First-principles data

According to PBEsol+DMFT at 600 K, paramagnetic, cubic perovskite BaMoO$_3$ (space group Pm$\bar{3}$m) (double counting: following, kelvin: 600) has a paramagnet's gap by DMFT of 0.0 eV, a mass enhancement by DMFT of 1.7, an electronic heat capacity coefficient γ by DMFT, per formula unit of 9.1 mJ/(mol K²), a paramagnet's largest lasting local moment along one axis by DMFT of 0.7 μB and a largest instantaneous local moment along one axis by DMFT of 1.83 μB.
According to PBEsol+DMFT at 600 K, paramagnetic, rhombohedral TiBr$_3$ (space group R$\bar{3}$c) (double counting: following, kelvin: 600) has a paramagnet's gap by DMFT of 0.0 eV, a paramagnet's largest lasting local moment along one axis by DMFT of 1.0 μB and a largest instantaneous local moment along one axis by DMFT of 1.46 μB.
At the PBEsol+DMFT at 600 K, paramagnetic level, trigonal NaTi$_6$H$_2$Cl$_{14}$ (space group P$\bar{3}$m1) (double counting: following, kelvin: 600) shows a paramagnet's gap by DMFT of 0.0 eV, a mass enhancement by DMFT of 2.9, an electronic heat capacity coefficient γ by DMFT, per formula unit of 167.4 mJ/(mol K²), a paramagnet's largest lasting local moment along one axis by DMFT of 0.9 μB and a largest instantaneous local moment along one axis by DMFT of 1.64 μB.
According to PBEsol+DMFT at 600 K with U = 8.1 eV, paramagnetic, tetragonal NaCoSeCl (space group P4/nmm) (u: 8.1, double counting: following, kelvin: 600) has a paramagnet's gap by DMFT of 0.0 eV, a mass enhancement by DMFT of 1.9, an electronic heat capacity coefficient γ by DMFT, per formula unit of 16.7 mJ/(mol K²), a paramagnet's largest lasting local moment along one axis by DMFT of 0.6 μB and a largest instantaneous local moment along one axis by DMFT of 1.68 μB.
According to PBEsol+DMFT at 600 K, paramagnetic, tetragonal LiTiO$_2$ (space group I4$_1$/amd) (double counting: following, kelvin: 600) has a paramagnet's gap by DMFT of 0.0 eV, a mass enhancement by DMFT of 1.5, an electronic heat capacity coefficient γ by DMFT, per formula unit of 4.6 mJ/(mol K²), a paramagnet's largest lasting local moment along one axis by DMFT of 0.2 μB and a largest instantaneous local moment along one axis by DMFT of 1.35 μB.
According to PBEsol+DMFT at 600 K, paramagnetic, monoclinic Mn$_5$O$_6$ (space group C2/m) (double counting: following, kelvin: 600) has a paramagnet's gap by DMFT of 1.4 eV, a paramagnet's largest lasting local moment along one axis by DMFT of 4.8 μB and a largest instantaneous local moment along one axis by DMFT of 4.82 μB.
At the PBEsol+DMFT at 600 K, paramagnetic level, monoclinic CuMnF$_4$ (space group Pc) (double counting: following, kelvin: 600) shows a paramagnet's gap by DMFT of 6.9 eV, a paramagnet's largest lasting local moment along one axis by DMFT of 4.9 μB and a largest instantaneous local moment along one axis by DMFT of 4.92 μB.
According to PBEsol+DMFT at 600 K with a fixed double counting, paramagnetic, tetragonal ZrCr$_4$P$_2$ (space group P4$_2$/mnm) (double counting: fixed, kelvin: 600) has a paramagnet's gap by DMFT of 0.0 eV, a mass enhancement by DMFT of 1.5, an electronic heat capacity coefficient γ by DMFT, per formula unit of 18.5 mJ/(mol K²), a paramagnet's largest lasting local moment along one axis by DMFT of 0.4 μB and a largest instantaneous local moment along one axis by DMFT of 2.07 μB.
At the PBEsol+DMFT at 600 K with a fixed double counting, paramagnetic level, tetragonal Sr$_3$YV$_2$O$_8$ (space group P4mm) (double counting: fixed, kelvin: 600) shows a paramagnet's gap by DMFT of 0.0 eV, a mass enhancement by DMFT of 3.0, an electronic heat capacity coefficient γ by DMFT, per formula unit of 70.9 mJ/(mol K²), a paramagnet's largest lasting local moment along one axis by DMFT of 1.3 μB and a largest instantaneous local moment along one axis by DMFT of 1.86 μB.
At the PBEsol+DMFT at 600 K with a fixed double counting, paramagnetic level, trigonal CoNi$_3$Si$_2$ (space group P$\bar{3}$m1) (double counting: fixed, kelvin: 600) shows a paramagnet's gap by DMFT of 0.0 eV, a mass enhancement by DMFT of 1.4, an electronic heat capacity coefficient γ by DMFT, per formula unit of 9.3 mJ/(mol K²), a paramagnet's largest lasting local moment along one axis by DMFT of 0.2 μB and a largest instantaneous local moment along one axis by DMFT of 1.40 μB.
According to PBEsol+DMFT at 600 K with a fixed double counting, paramagnetic, tetragonal Ni$_5$H (space group I4/m) (double counting: fixed, kelvin: 600) has a paramagnet's gap by DMFT of 0.0 eV, a mass enhancement by DMFT of 2.0, an electronic heat capacity coefficient γ by DMFT, per formula unit of 86.7 mJ/(mol K²), a paramagnet's largest lasting local moment along one axis by DMFT of 0.3 μB and a largest instantaneous local moment along one axis by DMFT of 1.03 μB.
At the PBEsol+DMFT at 600 K, paramagnetic level, tetragonal La$_3$Ni$_2$O$_6$ (space group I4/mmm) (double counting: following, kelvin: 600) shows a paramagnet's gap by DMFT of 0.0 eV, a paramagnet's largest lasting local moment along one axis by DMFT of 1.4 μB and a largest instantaneous local moment along one axis by DMFT of 1.62 μB.
At the PBEsol+DMFT at 600 K with a fixed double counting, paramagnetic level, TiFeAs (space group P4/nmm) (double counting: fixed, kelvin: 600) shows a paramagnet's gap by DMFT of 0.0 eV, a mass enhancement by DMFT of 1.5, an electronic heat capacity coefficient γ by DMFT, per formula unit of 11.5 mJ/(mol K²), a paramagnet's largest lasting local moment along one axis by DMFT of 0.5 μB and a largest instantaneous local moment along one axis by DMFT of 1.78 μB.
At the PBEsol+DMFT at 600 K, paramagnetic level, CrI2 (space group C2/m) (double counting: following, kelvin: 600) shows a paramagnet's gap by DMFT of 0.9 eV, a paramagnet's largest lasting local moment along one axis by DMFT of 4.1 μB and a largest instantaneous local moment along one axis by DMFT of 4.14 μB.
According to PBEsol+DMFT at 600 K, paramagnetic, Cr1 O7 Ru1 Sr3 (space group I4mm) (double counting: following, kelvin: 600) has a paramagnet's gap by DMFT of 0.7 eV, a paramagnet's largest lasting local moment along one axis by DMFT of 2.8 μB and a largest instantaneous local moment along one axis by DMFT of 3.04 μB.
At the PBEsol+DMFT at 600 K, paramagnetic level, Ba2MnTcO6 (space group P-3m1) (double counting: following, kelvin: 600) shows a paramagnet's gap by DMFT of 0.9 eV, a paramagnet's largest lasting local moment along one axis by DMFT of 2.9 μB and a largest instantaneous local moment along one axis by DMFT of 3.14 μB.
At the PBEsol+DMFT at 600 K with a fixed double counting, paramagnetic level, MnBe2 (space group P63/mmc) (double counting: fixed, kelvin: 600) shows a paramagnet's gap by DMFT of 0.0 eV, a mass enhancement by DMFT of 2.8, an electronic heat capacity coefficient γ by DMFT, per formula unit of 17.1 mJ/(mol K²), a lasting local moment by DMFT of 1.4 μB and an instantaneous local moment by DMFT of 2.39 μB.
At the PBEsol+DMFT at 600 K with a fixed double counting, paramagnetic level, tetragonal ZnCo$_3$S$_4$ (space group I$\bar{4}$2m) (double counting: fixed, kelvin: 600) shows a paramagnet's gap by DMFT of 0.0 eV, a paramagnet's largest lasting local moment along one axis by DMFT of 1.9 μB and a largest instantaneous local moment along one axis by DMFT of 2.16 μB.
According to PBEsol+DMFT at 600 K with a fixed double counting, paramagnetic, monoclinic Na$_2$NiSe$_2$ (space group C2/m) (double counting: fixed, kelvin: 600) has a paramagnet's gap by DMFT of 0.0 eV, a mass enhancement by DMFT of 1.6, an electronic heat capacity coefficient γ by DMFT, per formula unit of 11.4 mJ/(mol K²), a paramagnet's largest lasting local moment along one axis by DMFT of 0.4 μB and a largest instantaneous local moment along one axis by DMFT of 1.12 μB.
At the PBEsol+DMFT at 1200 K, paramagnetic level, rhombohedral Cu$_2$MgCo$_3$O$_8$ (space group R$\bar{3}$m) (double counting: following, kelvin: 1200) shows a paramagnet's gap by DMFT of 0.0 eV, a mass enhancement by DMFT of 1.6, an electronic heat capacity coefficient γ by DMFT, per formula unit of 57.3 mJ/(mol K²), a paramagnet's largest lasting local moment along one axis by DMFT of 0.9 μB and a largest instantaneous local moment along one axis by DMFT of 1.23 μB.
According to PBEsol+DMFT at 600 K with a fixed double counting, paramagnetic, Ba2Ti2O5 (space group P4/mmm) (double counting: fixed, kelvin: 600) has a paramagnet's gap by DMFT of 0.0 eV, a mass enhancement by DMFT of 1.5, an electronic heat capacity coefficient γ by DMFT, per formula unit of 21.1 mJ/(mol K²), a paramagnet's largest lasting local moment along one axis by DMFT of 0.3 μB and a largest instantaneous local moment along one axis by DMFT of 1.35 μB.
At the PBEsol+DMFT at 600 K with a fixed double counting, paramagnetic level, monoclinic MnOsIr$_3$ (space group Cm) (double counting: fixed, kelvin: 600) shows a paramagnet's gap by DMFT of 0.0 eV, a lasting local moment by DMFT of 2.2 μB and an instantaneous local moment by DMFT of 2.87 μB.
According to PBEsol+DMFT at 600 K, paramagnetic, monoclinic Na$_2$MnRuO$_4$ (space group P2/m) (double counting: following, kelvin: 600) has a paramagnet's gap by DMFT of 0.0 eV, a paramagnet's largest lasting local moment along one axis by DMFT of 3.9 μB and a largest instantaneous local moment along one axis by DMFT of 3.98 μB.
According to PBEsol+DMFT at 600 K with a fixed double counting, paramagnetic, orthorhombic Sc$_3$Fe$_4$Ge$_4$ (space group Immm) (double counting: fixed, kelvin: 600) has a paramagnet's gap by DMFT of 0.0 eV, a mass enhancement by DMFT of 2.5, an electronic heat capacity coefficient γ by DMFT, per formula unit of 103.8 mJ/(mol K²), a paramagnet's largest lasting local moment along one axis by DMFT of 1.3 μB and a largest instantaneous local moment along one axis by DMFT of 2.11 μB.